Calculated properties

According to r2SCAN+rVV10 with HSE06 band edges, a Sn dopant on a Se site (Sn_Se) in orthorhombic germanium selenide (μi = μi(pure element) for every species) (remark: not checked against measurements) has a defect formation energy with EF halfway between the VBM and CBM of 2.16 eV and a defect charge state q (EF at midgap) of 0.00 e.